First-principles data

Q: What does DFT (r2SCAN) give for a self-trapped hole in Be2SeS in I-42d (remark: no self-trapped carrier was found)?
A: The trapping energy is 0.00 eV.

Q: What does r²SCAN with HSE06 band edges give for a V_F center in LiAsF₆ in R-3 (in the growth environment that most promotes this defect)?
A: The formation energy with Fermi level at valence band top (charge +1) is -3.14 eV, the formation energy with Fermi level at valence band top (charge 0) is 1.56 eV and the formation energy with Fermi level at valence band top (charge -1) is 7.34 eV.

Q: What does r²SCAN with HSE06 band edges give for interstitial H in Y3CuGeSe7 in P63 (in the growth that favours it most)?
A: The formation energy with Fermi level at valence band top (charge +1) is 0.90 eV, the formation energy with Fermi level at valence band top (charge 0) is 2.52 eV and the formation energy with Fermi level at valence band top (charge -1) is 3.09 eV.

Q: What does DFT (r2SCAN) give for the (0001) surface of ScTa4C5 in R-3m (ending in half a plane of Sc over C)?
A: The surface energy is 3.43 J/m².

Task: estimate the r²SCAN+rVV10 with HSE06 band edges result for a Nb_V center in orthorhombic V₂O₅ in Pmmn (remark: further charges may be stable).
Answer: unpaired electrons (charge +3) 1 and unpaired electrons (charge 0) 0.00

Q: What does r²SCAN+rVV10 give for the (20-1) facet of Sn₂O₃ in C2/m (outermost layer Sn, subsurface O)?
A: The cleavage energy is 23.2 meV/Å² and the tensile surface stress averaged over directions is 0.0 N/m.

Q: What does r²SCAN with HSE06 band edges give for a C_N center in MgGa₂SiN₄ in I-42m?
A: The unpaired electrons (charge +2) is 1, the unpaired electrons (charge +1) is 0.00, the unpaired electrons (charge 0) is 1 and the unpaired electrons (charge -1) is 0.00.

Q: What does DFT (r2SCAN) give for a randomly substituted solid solution of (In₀.₃₇₅Gd₀.₆₂₅)₂O₃ in Ia-3?
A: The mean sizes of spin moments in atomic spheres (Gd) is 6.84 μB.